First-principles data

With r²SCAN, we obtain for tetragonal Cu4Li (I4/m, #87) a calculated VBM–CBM gap of 0.00 eV. Calculations on TcFeAl (I4mm) with r²SCAN yield a calculated VBM–CBM gap of 0.00 eV. Calculations on Bi2Pt2O7 (Fd-3m) with r²SCAN yield a calculated VBM–CBM gap of 1.03 eV. With HSE, we obtain for orthorhombic SiTe (silicon monotelluride) (Cmc21, #36) a calculated VBM–CBM gap of 0.99 eV. Experimentally, SiTe (amorphous) has an optical gap of 1.24 eV (mobility edge to mobility edge transition, pump-probe reflectivity). With HSE, we obtain for double perovskite BiYBa2O6 a calculated VBM–CBM gap of 3.86 eV. With r²SCAN, we obtain for tetragonal SnNiCoMn (P4/nmm, #129) a calculated VBM–CBM gap of 0.00 eV. With HSE, we obtain for orthorhombic VMg2N3 (Cmc21, #36) a calculated VBM–CBM gap of 3.06 eV. With r²SCAN, we obtain for GaSiO3 (P-31m) a calculated VBM–CBM gap of 4.58 eV. Calculations on orthorhombic NiMnGe with r²SCAN yield a calculated VBM–CBM gap of 0.00 eV. Calculations on rhombohedral BiYTe3 (R3m, #160) with HSE yield a calculated VBM–CBM gap of 1.45 eV. With evGW0, we obtain for M-Ta3LiO8 a calculated VBM–CBM gap of 5.57 eV. With r2SCAN+rVV10, we obtain for Na2SeO3 (P21/c) a calculated VBM–CBM gap of 4.71 eV.